First-principles data

compound; symmetry; system; method; remark; result
Hf₆GaBi₂; P6̄2m, No. 189; -; HSE06; -; DOS within ~0.2 eV of EF 0.246 states/eV per atom
Mn2Fe4Co; R3m; -; r²SCAN+rVV10; -; "DOS within ~0.2 eV of EF 0.681 states/eV per atom; DOS spin polarization near EF -56.03 %; largest single-site spin moment (m_max) 3.561 Bohr magnetons"
Pd5Sn; C2/m; -; rev-vdW-DF2; -; DOS within ~0.2 eV of EF 0.757 states/eV per atom
ScPtCu; I4mm; -; PBEsol; -; "DOS within ~0.2 eV of EF 0.528 states/eV per atom; Fermi velocity averaged over the Fermi surface 4.339 10⁵ m/s; arithmetic mean of the Voigt and Reuss shear moduli 38.00 GPa; Hill-averaged Young's modulus 104.8 GPa; elastic modulus C11 157.5 GPa; elastic modulus C12 146.0 GPa"
D022 VPd3; I4/mmm; (100) surface, 5.7 Å film; PBEsol; not the ground state; "DOS within ~0.2 eV of EF 1.101 states/eV per atom; DOS spin polarization near EF 56.77 %; largest single-site spin moment (m_max) 1.602 Bohr magnetons"
Ti₄Ir₃; -; (101̄0)-cut slab, thickness of about 13 Å, with substitution of the outermost Ti by Zr; PBEsol; -; DOS within ~0.2 eV of EF 0.807 states/eV per atom
Sn₅Te₆(110) slab; C2/m, No. 12; film thickness 6.2 Å; r²SCAN+D3(BJ)-ATM; -; DOS within ~0.2 eV of EF 0.445 states/eV per atom
SrPtZn(010) slab; Pnma, No. 62; film thickness 6.7 Å; HSE03+SOC; -; DOS within ~0.2 eV of EF 0.335 states/eV per atom
V₄SbSe₈(001) slab; F4̄3m, No. 216; film thickness 5.1 Å; r2SCAN; -; "DOS within ~0.2 eV of EF 0.262 states/eV per atom; DOS spin polarization near EF 66.21 %; largest single-site spin moment (m_max) 1.907 Bohr magnetons"
RuNi₂Ga₃(110) slab; P4/mmm, No. 123; film thickness 8.5 Å; r²SCAN+rVV10; -; DOS within ~0.2 eV of EF 0.413 states/eV per atom
NbVSi(001) slab; Pnma, No. 62; film thickness 15.7 Å; PBEsol; -; DOS within ~0.2 eV of EF 0.589 states/eV per atom
Ba2AuCu; R3m; (11-20) surface, 6.8 Å film; r²SCAN+D4; -; DOS within ~0.2 eV of EF 0.658 states/eV per atom
WRu₅Al₄; P4/mmm, No. 123; -; mBEEF; -; DOS within ~0.2 eV of EF 0.712 states/eV per atom
Zr₆RuIn; R3̄, No. 148; -; PBEsol; -; "DOS within ~0.2 eV of EF 1.052 states/eV per atom; arithmetic mean of the Voigt and Reuss shear moduli 49.20 GPa; Hill-averaged Young's modulus 127.8 GPa; elastic modulus C11 168.4 GPa; elastic modulus C12 60.21 GPa; elastic modulus C13 77.22 GPa"
V₄NiGa; Cmmm, No. 65; -; HISS; -; DOS within ~0.2 eV of EF 0.501 states/eV per atom
Zr₂InAl; I4̄m2, No. 119; -; PBEsol; -; "DOS within ~0.2 eV of EF 0.604 states/eV per atom; Fermi velocity averaged over the Fermi surface 3.128 10⁵ m/s; arithmetic mean of the Voigt and Reuss shear moduli 40.83 GPa; Hill-averaged Young's modulus 108.3 GPa; elastic modulus C11 147.5 GPa; elastic modulus C12 134.0 GPa"